DFT results

Within GGA-PBE, PbHgSe2 [P3m1] is found to have an effective mass of electrons of 0.14 m_0.

CoNiGeSi [Pm] was studied in GGA-PBEsol, where its mean Co–neighbor distance (10 nearest neighbors) equals 2.490 Å.